Calculated properties

According to PBE+D3(BJ), a 2D sheet of rhombohedral MoS2 (3L) has a cleavage energy of 0.55 J/m².

At the GGA-PBE level, MgZn4CdO6 (C2) shows an energy of formation of -1.50 eV per atom.

According to BLYP+D3, bismuth-site tellurium (Te(Bi)) in Ga2SbBi (I-42d) (sublattice concentration 1/8) (remark: doubtful) has a substitution energy of -0.59 eV.

According to GGA-PBEsol, the ordered Ga0.5Al0.5Sb(11-20) surface (R3m) (4.3 Å thick layer) has an electron affinity of 3.84 eV.